compound  space group  functional  remark  result
AlKH4P4O14  P-1  r2SCAN+rVV10  -  3p orbital population per K atom (occupied states) 6.0; barycentre of the filled part of the K 3p band referenced to the valence band edge E_v -10.50 eV; 3p orbital population per Al atom (occupied states) 0.8; barycentre of the filled part of the Al 3p band referenced to the valence band edge E_v -5.17 eV; 1s orbital population per H atom (occupied states) 0.4; barycentre of the filled part of the H 1s band referenced to the valence band edge E_v -7.49 eV
Au2Rh2La3Ge4  Immm  r²SCAN  -  interband ε_2 at 3 eV 11; interband ε_2 at 5 eV 9.2
BiGa2Pt2  I4/mmm  r²SCAN  metallic, and in good metals electrons carry most of the heat  B/G 3.48; longitudinal sound velocity 3.58 km s⁻¹; transverse elastic wave velocity v_t 1.63 km s⁻¹; average elastic wave velocity v_m 1.84 km s⁻¹; Debye temp. 207 K; κ_min 0.54 W/mK
Ni4Fe  Immm  r²SCAN  -  elastic stiffness constant C44 138 GPa; elastic stiffness constant C55 58.3 GPa; elastic stiffness constant C66 128 GPa
Ti2MoC3  Pnma  r²SCAN  -  optical dielectric constant (real part, 633 nm) 5.0; imaginary part of the relative permittivity at 633 nm 13
ZnPt4Mg2Si3  P-4m2  r²SCAN  -  principal component of the electric field gradient at the magnesium site 2.03 ×10²¹ V/m²; EFG asymmetry parameter η at the Mg site 0.13; modulus of the magnesium nuclear quadrupole coupling e²Qq/h 9.77 MHz; highest NQR transition frequency for Mg 2.92 MHz; principal component of the electric field gradient at the zinc site -2.06 ×10²¹ V/m²; EFG asymmetry parameter η at the Zn site 0.00
TiCu2Zn3  P4/mmm  r²SCAN  -  elastic stiffness constant C11 173 GPa; elastic stiffness constant C12 94.1 GPa; elastic stiffness constant C13 114 GPa; elastic stiffness constant C33 157 GPa; elastic stiffness constant C44 104 GPa; elastic stiffness constant C66 71.0 GPa
Zn2Au2Ca  I4/mmm  r²SCAN  -  density of states at the Fermi level with spin-orbit coupling 0.39 per eV per atom
InTmRb2I6  R-3  r2SCAN+rVV10  -  VB1–VB2 splitting 0.79 eV
PuCdTlBr6  P-31c  r2SCAN+U  -  E_above_hull 31 meV atom⁻¹; volumetric mass density 5.18 g/cm³
RbCuCl4  C2/c  r2SCAN+rVV10  -  density-of-states mass of conduction electrons 7.6 mₑ; N_c at room temperature 5.3e+20 cm^-3; gap to the next-higher conduction band 0.05 eV; hole effective mass m_h* 9.2 mₑ; hole DOS effective mass 11 mₑ; effective density of states in the valence band at room temperature 9.3e+20 cm^-3
Ir3MnLa2  R-3m  r²SCAN  -  Bader partial charge averaged over La sites 1.38 e; Bader partial charge averaged over Mn sites 0.63 e; Bader partial charge averaged over Ir sites -1.13 e